Simulation summary

## amorphous Al2O3 with 7.2 OH/nm², reaction [C2H3O2]* + Mo(MeCp)(CO)2(NO) → [C2H3O2]Mo(MeCp)(CO)(NO)* + CO (Mo(MeCp)(CO)2(NO) = dicarbonyl(methylcyclopentadienyl)(nitrosyl)molybdenum) at a full inhibitor layer of acetic acid (bound by AcOH + OH* → C2H3O2* + H2O; 5.4 per nm²), less one molecule per cell,, 1.11 nm² of surface per supercell
r²SCAN+rVV10 results
remark: not checked against measurements; one patch of a glass that a learned potential made; the reference layer relaxed to a lower form; the slab has a lower form
reaction energy (from the separated reactants to the adsorbed products): 0.41 eV
reaction energy (from the separated reactants to the separated products): 0.67 eV

## a-InGaZnO4 model prepared by cooling at 270 K/ps, 24 In atoms, pristine structure from quench run 7
DFT (r2SCAN) results
remark: such values missed their lab check, which had only other elements; a learned potential made the glass
mean size of the quadrupole coupling C_Q of ¹¹⁵In (over all): 206 MHz
mean size of the quadrupole coupling C_Q of ¹¹⁵In (over the 9 bonded to 5 O): 229 MHz
mean size of the quadrupole coupling C_Q of ¹¹⁵In (over the 13 bonded to 6 O): 191 MHz

## amorphous TiO2 with 4.1 OH/nm², reaction O-H* + MoO2Cl2 → O-MoO2Cl* + HCl at a full inhibitor layer of butylphosphonic acid (bound by BuPO3H2 + OH* → PC4H10O3* + H2O; 3.4 per nm²), less one molecule per cell,, 1.46 nm² of surface per supercell
ωB97M-V//r²SCAN+rVV10 results
remark: not checked against measurements; a lower path may exist; an unconfirmed saddle; one patch of a glass that a learned potential made; the reference layer relaxed to a lower form
transition-state energy (relative to the separated reactants): 0.60 eV
activation barrier (from the adsorbed state): 1.42 eV
shift of the transition-state energy by the inhibitor (inhibited less uninhibited surface, each at its best site): 1.38 eV

## amorphous HfO2 with 6.7 OH/nm², reaction [C6H6N]* + Hf(MeCp)2Me(OMe) → Me* + [C6H6N]Hf(MeCp)2(OMe) (Hf(MeCp)2Me(OMe) = methoxo(methyl)bis(methylcyclopentadienyl)hafnium) at a full inhibitor layer of aniline (bound by aniline + OH* → C6H6N* + H2O; 4.2 per nm²), 1.19 nm² of surface per supercell
r²SCAN+rVV10 results
remark: not checked against measurements; a higher saddle may lie on the way; from a constrained structure, not a true saddle; one patch of a glass that a learned potential made
transition-state energy (relative to the separated reactants): 1.79 eV
activation barrier (from the adsorbed state): 2.60 eV

## germanium, complex of the F interstitial and a vacancy (F_i–V_Ge), at the measured lattice, charge +1, atom: Ge with 1 F at 1.84 Å and 3 Ge at 2.42 to 2.46 Å, 1.8 Å from the defect
HSE06 ΔSCF on r²SCAN geometries results
remark: such values missed their lab check; one k-point can split like atoms by about 0.3 eV
core-level Ge 2p binding-energy shift (relative to the perfect crystal): 0.83 eV

## aluminum interstitial in hydrogenated SiCN glass, 39 at.% hydrogen, q = +3, midgap Fermi level, mean over the most stable site in each supercell
HSE06 on r²SCAN geometries results
remark: not checked against measurements; the glass is a bond-switching model; the glass settled further in some cells
solution energy (against a free Al atom): 1.00 eV

## clean TiN(100) slab, Ru atom (bonded to 6 C, and to N of the surface) of intact adsorbed (benzene)(1,3-cyclohexadiene)ruthenium, 0.86 nm⁻² coverage
RPBE ΔSCF on r²SCAN+rVV10 geometries results
remark: its lab check passed, but had no case like this; partly dissociated, with a bond stretched by over 18%; its calibration, in a metal, may not carry over; less sure for a transition metal in a compound
core-level Ru 3d5/2 binding energy (from the Fermi level, calibrated to one measured line): 279.98 eV

## ethanethiol/Cu(100) adsorption system with a bare substrate surface, molecularly adsorbed at 0.99 per nm²
rev-vdW-DF2 results
remark: the same calculation in r2SCAN+rVV10 missed its lab check
adsorption energy (negative if bound): -0.85 eV

## Si(111), with one H on each top Si atom, etch step (*Si)3Si• + HCl(g) → (*Si)3SiCl + H(g) (the dangling bond taking Cl from HCl), 1.15 nm² cell
HSE06-D3(BJ)//r²SCAN+rVV10 results
remark: its k-points omit Γ, so the gap may be too wide
lowest unoccupied level of the slab (after the step, with any gaseous product gone, relative to vacuum): -3.65 eV

## aqueous cleavage of the Si-N bond of SiF3-NHSiH3 (a cluster model of silicon nitride) by water (helped by NH4⁺), associative pathway, 3 additional explicit waters, etchant concentration 1 mol/L
LC-ωPBE-D3(BJ)/SMD//B3LYP-D4 results
remark: this method missed its lab check; the change with temperature is unreliable; ωB97M-V's Si-N barriers are far below those from measured etch rates
log10 of the Eyring rate per bond in s⁻¹ (80 °C, 1 mol/L of etchant): 6.3

## gaseous SeH(vinyl)⁻, doublet, anion of: hydrido(vinyl)selenium
ωB97X-D3(BJ) results
remark: the ion is at best metastable
Hirshfeld charge on the Se atom: -0.57 e
Hirshfeld charge on the lone H on the central Se: -0.01 e
Hirshfeld charge on the vinyl ligand: -0.42 e
Hirshfeld spin population on the Se atom: 0.41
Hirshfeld spin population on the lone H on the central Se: 0.01
Hirshfeld spin population on the vinyl ligand: 0.58

## amorphous CaMgSi2O6, reaction Mg-O + H2O → Mg-OH + H-O of one molecule with one Mg-O bond, at one 2.02 Å bond picked for a low transition state and for a low product, with the attacked Mg bonded to 5 O, and the leaving O to 1 Si, 1 Mg and 1 Ca at angles of 88° and 118° to the bond
transition-state theory on r²SCAN+rVV10 results
remark: not checked against measurements; a learned potential made the glass; other bonds change too; the search is unsure in glasses with a metal; the attacked bond doesn't fully break; includes a lasting rearrangement of the glass; no tunnelling or back reaction
log10 of the rate per bond in s⁻¹ (in equilibrium with the gas at 1 bar, 400 °C): 11.1
log10 of the rate per bond in s⁻¹ (in equilibrium with the gas at 1 bar, 900 °C): 8.9

## gaseous ZrCl, name: zirconium monochloride
PBE0-D3(BJ)//ωB97X-D3(BJ) results
remark: a ground state's spin is unsure
vertical ionization energy: 6.76 eV

## Si-N cleavage reaction in silicon nitride wet etching by aqueous OH⁻ (model cluster SiF3-NHSi(OH)3), associative pathway, 3 additional explicit waters, etchant concentration 1 mol/L
ωB97M-V/SMD//B3LYP-D4 results
remark: this method missed its lab check
electronic energy of the reactant complex relative to the separated reactants: -99.2 kJ/mol
electronic energy of the first transition state relative to the separated reactants (Si-O forms and H transfer): -80.7 kJ/mol
electronic energy of the first intermediate relative to the separated reactants (adduct): -167.8 kJ/mol
electronic energy of the second transition state relative to the separated reactants (Si-O forms): -120.2 kJ/mol
electronic energy of the second intermediate relative to the separated reactants (adduct): -124.0 kJ/mol
electronic energy of the third transition state relative to the separated reactants (2 H transfers): -105.1 kJ/mol

## gas-phase ligand-exchange reaction MoO2Cl2 + Si2H6 → MoH(O)2Cl + SiH3SiH2Cl
PW6B95-D3(BJ)//ωB97X-D3(BJ) results
remark: not checked against measurements
activation enthalpy at 298 K (from separated reactants, singlet path): 102.5 kJ/mol

## monoanion [Ru(SO4)2(H2O)4]⁻ in water solution, octahedral, doublet, ligand bound by 2 sulfuryl O; ligand, in any protonation state: sulfate
B3LYP-D4/C-PCM with no outer waters results
highest harmonic wavenumber: 3758 cm-1